| compound | symmetry | method | result |
|---|---|---|---|
| BaIrZn2Al | P4/mmm | r²SCAN | real part of the dielectric constant at a wavelength of 633 nm 14; Im(ε) at 633 nm 7.5 |
| GeH2SI2 | Cmc21 | r²SCAN+rVV10 | zz component of the I electric-field-gradient tensor in its principal axis system 34.4 ×10²¹ V/m²; I quadrupolar asymmetry parameter ηQ 0.31; magnitude of CQ(I) 573 MHz; frequency of the uppermost I NQR line 169 MHz |